First-principles data

gaseous ZrCpCl (name: chloro(cyclopentadienyl)zirconium) was studied in PBE0-D3(BJ)//ωB97X-D3(BJ) (remark: not checked against measurements), where its vertical ionization potential equals 6.35 eV, its adiabatic IP equals 6.31 eV and its electron affinity (vertical) equals 0.77 eV.
Within B2GP-PLYP-D3(BJ)//ωB97X-D3(BJ), gaseous RuMeCl3 (name: trichloro(methyl)ruthenium) (remark: not checked against measurements; a ground state's spin is unsure) is found to have a vertical ionization potential of 8.97 eV and an adiabatic IP of 8.87 eV.
Within r2SCAN-D4//ωB97X-D3(BJ), gaseous PdOBr (name: bromooxopalladium) (remark: not checked against measurements) is found to have a vertical ionization potential of 10.10 eV, an electron affinity (vertical) of 3.11 eV, an adiabatic electron affinity of 3.18 eV and an anion VDE of 3.23 eV.
Within B2GP-PLYP-D3(BJ)//ωB97X-D3(BJ), gaseous PH2Et (name: ethylphosphine) is found to have a vertical ionization potential of 9.38 eV.
Within B2GP-PLYP-D3(BJ)//ωB97X-D3(BJ), gaseous MoO2(Me-amd) (name: (N,N'-dimethylacetamidinato)dioxomolybdenum) (remark: not checked against measurements) is found to have a vertical ionization potential of 7.27 eV, an adiabatic IP of 7.03 eV, an electron affinity (vertical) of 0.51 eV, an adiabatic electron affinity of 0.97 eV and an anion VDE of 1.17 eV.
Within r2SCAN-D4//ωB97X-D3(BJ), gaseous SiF2(NCO) (name: difluoro(isocyanato)silicon) (remark: not checked against measurements) is found to have a vertical ionization potential of 9.77 eV, an adiabatic IP of 8.41 eV, an electron affinity (vertical) of 1.46 eV, an adiabatic electron affinity of 2.32 eV and an anion VDE of 3.17 eV.
gaseous Sn(OH) (name: hydroxotin) was studied in CCSD(T)//ωB97X-D3(BJ) (remark: not checked against measurements), where its vertical ionization potential equals 6.88 eV, its adiabatic IP equals 6.71 eV, its electron affinity (vertical) equals 0.77 eV, its adiabatic electron affinity equals 0.87 eV and its anion VDE equals 0.93 eV.
gaseous PtOCl2 (name: dichlorooxoplatinum) was studied in PBE0-D3(BJ)//ωB97X-D3(BJ) (remark: not checked against measurements; a ground state's spin is unsure; lacks the spin-orbit correction), where its vertical ionization potential equals 10.42 eV.
gaseous CoOI2 (name: diiodooxocobalt) was studied in B2GP-PLYP-D3(BJ)//ωB97X-D3(BJ) (remark: not checked against measurements; the double hybrid and the other functionals disagree; a ground state's spin is unsure; spin-contaminated; an electronic state is unsure), where its vertical ionization potential equals 10.00 eV.
gaseous Mo(NtBu)2Br2 (name: dibromobis(tert-butylimido)molybdenum) was studied in ωB97M-V//ωB97X-D3(BJ) (remark: not checked against measurements), where its vertical ionization potential equals 8.84 eV, its adiabatic IP equals 8.19 eV, its electron affinity (vertical) equals 1.29 eV, its adiabatic electron affinity equals 1.94 eV and its anion VDE equals 2.41 eV.
gaseous Si(NH2)4 (name: tetraaminosilane) was studied in PBE0-D3(BJ)//ωB97X-D3(BJ) (remark: not checked against measurements), where its vertical ionization potential equals 8.71 eV and its adiabatic IP equals 8.21 eV.
gaseous RhMeCl2 (name: dichloro(methyl)rhodium) was studied in r2SCAN-D4//ωB97X-D3(BJ) (remark: not checked against measurements; a ground state's spin is unsure), where its vertical ionization potential equals 9.25 eV, its adiabatic IP equals 9.28 eV, its electron affinity (vertical) equals 2.85 eV and its adiabatic electron affinity equals 2.99 eV.
Within PBE0-D3(BJ)//ωB97X-D3(BJ), gaseous SiF3(OAc) (name: (acetato)trifluorosilane) (remark: not checked against measurements) is found to have a vertical ionization potential of 11.20 eV, an adiabatic IP of 10.54 eV, an adiabatic electron affinity of 0.44 eV and an anion VDE of 2.44 eV.
Within PBE0-D3(BJ)//ωB97X-D3(BJ), gaseous TaO2Cl (name: chlorodioxotantalum) (remark: not checked against measurements) is found to have a vertical ionization potential of 10.62 eV, an adiabatic IP of 10.33 eV, an electron affinity (vertical) of 2.64 eV, an adiabatic electron affinity of 2.75 eV and an anion VDE of 3.00 eV.
gaseous AlH2Cl (name: chlorodihydridoaluminium) was studied in r2SCAN-D4//ωB97X-D3(BJ) (remark: this method's mean absolute error is over its lab check's limit), where its vertical ionization potential equals 10.71 eV.
Within PBE0-D3(BJ)//ωB97X-D3(BJ), gaseous AsCl2(NEt2) (name: dichloro(diethylamino)arsine) (remark: not checked against measurements) is found to have a vertical ionization potential of 8.70 eV, an adiabatic electron affinity of 1.35 eV and an anion VDE of 3.02 eV.
Within r2SCAN-D4//ωB97X-D3(BJ), gaseous IrF(NH2) (name: amidofluoroiridium) (remark: not checked against measurements; a ground state's spin is unsure) is found to have a vertical ionization potential of 9.07 eV, an adiabatic IP of 9.06 eV, an electron affinity (vertical) of 1.41 eV and an adiabatic electron affinity of 1.76 eV.
Within B2GP-PLYP-D3(BJ)//ωB97X-D3(BJ), gaseous Al(OiPr)3 (name: triisopropoxoaluminium) (remark: not checked against measurements) is found to have a vertical ionization potential of 10.03 eV, an adiabatic IP of 9.21 eV, an adiabatic electron affinity of 0.09 eV and an anion VDE of 1.45 eV.
Within B2GP-PLYP-D3(BJ)//ωB97X-D3(BJ), gaseous YBr3 (name: yttrium tribromide) (remark: not checked against measurements) is found to have a vertical ionization potential of 10.47 eV, an adiabatic IP of 9.87 eV, an electron affinity (vertical) of 1.52 eV, an adiabatic electron affinity of 1.65 eV and an anion VDE of 1.75 eV.
gaseous Ti(OiPr)4 (name: tetraisopropoxotitanium (TTIP)) was studied in ωB97M-V//ωB97X-D3(BJ) (remark: not checked against measurements), where its vertical ionization potential equals 9.20 eV, its adiabatic IP equals 8.49 eV, its adiabatic electron affinity equals 0.60 eV and its anion VDE equals 1.43 eV.
Within r2SCAN-D4//ωB97X-D3(BJ), gaseous CHFBr (name: bromofluoromethyl radical) (remark: not checked against measurements) is found to have a vertical ionization potential of 9.08 eV, an electron affinity (vertical) of -0.01 eV, an adiabatic electron affinity of 1.19 eV and an anion VDE of 2.29 eV.
gaseous GaHMe2 (name: hydridodimethylgallium) was studied in B2GP-PLYP-D3(BJ)//ωB97X-D3(BJ), where its vertical ionization potential equals 9.84 eV.
Within B2GP-PLYP-D3(BJ)//ωB97X-D3(BJ), gaseous ZnCpEt (name: (cyclopentadienyl)(ethyl)zinc) (remark: not checked against measurements) is found to have a vertical ionization potential of 8.59 eV and an adiabatic ionization energy (rearranged cation) of 8.11 eV.
gaseous MoCl4(NCMe) (name: (acetonitrile)tetrachloromolybdenum) was studied in PBE0-D3(BJ)//ωB97X-D3(BJ) (remark: not checked against measurements), where its vertical ionization potential equals 8.16 eV, its adiabatic IP equals 8.02 eV, its electron affinity (vertical) equals 1.62 eV, its adiabatic electron affinity equals 2.38 eV and its anion VDE equals 3.07 eV.
gaseous AlI2 (name: aluminium diiodide) was studied in CCSD(T)//ωB97X-D3(BJ) (remark: not checked against measurements), where its vertical ionization potential equals 7.89 eV, its electron affinity (vertical) equals 2.00 eV, its adiabatic electron affinity equals 2.66 eV and its anion VDE equals 3.03 eV.
gaseous FeS2 (name: iron disulfide) was studied in CCSD(T)//ωB97X-D3(BJ) (remark: not checked against measurements; a ground state's spin is unsure), where its vertical ionization potential equals 9.37 eV, its adiabatic ionization energy (rearranged cation) equals 7.23 eV, its electron affinity (vertical) equals 3.24 eV and its adiabatic electron affinity equals 3.82 eV.
gaseous HfCl3(NEt2) (name: trichloro(diethylamido)hafnium) was studied in B2GP-PLYP-D3(BJ)//ωB97X-D3(BJ) (remark: not checked against measurements), where its vertical ionization potential equals 8.99 eV, its adiabatic IP equals 8.37 eV, its adiabatic electron affinity equals 0.52 eV and its anion VDE equals 1.47 eV.
gaseous PtOF (name: fluorooxoplatinum) was studied in PBE0-D3(BJ)//ωB97X-D3(BJ) (remark: not checked against measurements; a ground state's spin is unsure), where its vertical ionization potential equals 11.09 eV, its adiabatic IP equals 10.92 eV, its electron affinity (vertical) equals 3.47 eV and its adiabatic electron affinity equals 3.48 eV.
gaseous Ir(acac)3 (name: tris(acetylacetonato)iridium) was studied in ωB97M-V//ωB97X-D3(BJ) (remark: not checked against measurements), where its vertical ionization potential equals 6.98 eV and its adiabatic IP equals 6.79 eV.
Within r2SCAN-D4//ωB97X-D3(BJ), gaseous SiH3Br (name: bromosilane) (remark: this method's mean absolute error is over its lab check's limit) is found to have a vertical ionization potential of 10.64 eV.
Within ωB97M-V//ωB97X-D3(BJ), gaseous MnI2 (name: manganese diiodide) (remark: not checked against measurements; includes a large, rough spin-orbit shift; spin-contaminated) is found to have a vertical ionization potential of 9.46 eV.
gaseous SiCl3(OAc) (name: (acetato)trichlorosilane) was studied in B2GP-PLYP-D3(BJ)//ωB97X-D3(BJ) (remark: not checked against measurements), where its vertical ionization potential equals 11.00 eV, its adiabatic IP equals 10.32 eV, its adiabatic electron affinity equals 0.47 eV and its anion VDE equals 2.73 eV.